Calculated properties

We ran MACE-MPA-0 (machine-learned potential) on Na2TiSe3 [Imm2] and found that its softest optical mode frequency at q = 0 (negative if unstable) is 49.68 cm⁻¹.

When NbNa₃Se₄ [I-43m, #217] is calculated with PET-OMat-S (machine-learned potential), the softest optical mode frequency at q = 0 (negative if unstable) is 44.50 cm⁻¹.

When tetragonal lead(II) oxide (-1.5% biaxial strain parallel to (110)) is calculated with DFT (LDA), the softest optical mode frequency at q = 0 (negative if unstable) is 86.81 cm⁻¹.

When RhVZr₂ [P4/mmm, #123] (fixed Ta₂VRh cell) is calculated with DFT (r2SCAN), the softest optical mode frequency at q = 0 (negative if unstable) is 137.7 cm⁻¹.

We ran DFT-PBEsol on ScGaAl3As5 [Imm2] and found that its softest optical mode frequency at q = 0 (negative if unstable) is 37.09 cm⁻¹.

We ran hybrid DFT (HSE06) on Ga₄InN₅ [I-4m2, #119] and found that its softest optical mode frequency at q = 0 (negative if unstable) is 102.0 cm⁻¹.

We ran hybrid DFT (HSE06) on C54 titanium disilicide and found that its softest optical mode frequency at q = 0 (negative if unstable) is 196.0 cm⁻¹.

When SnAu₂Cu₃ [C2/m, #12] ((010) in-plane biaxial strain of -3%, no out-of-plane cell relaxation) is calculated with DFT-PBEsol, the softest optical mode frequency at q = 0 (negative if unstable) is 85.10 cm⁻¹.

We ran rVV10 on In2GaF5 [I4mm] (+1% uniaxial strain along [110]) and found that its softest optical mode frequency at q = 0 (negative if unstable) is 35.25 cm⁻¹.

When AlTlZnSe₃Te [P1, #1] (-1.5% biaxial strain parallel to (001)) is calculated with B3LYP, the softest optical mode frequency at q = 0 (negative if unstable) is 58.28 cm⁻¹.

We ran DFT (r2SCAN) on Al₂Co₃V [P4/mmm, #123] (fixed VCo₃Ga₂ cell) and found that its softest optical mode frequency at q = 0 (negative if unstable) is 136.6 cm⁻¹.

We ran hybrid DFT (HSE06) on ZnNiRuY₂ [Imm2, #44] and found that its softest optical mode frequency at q = 0 (negative if unstable) is 88.10 cm⁻¹.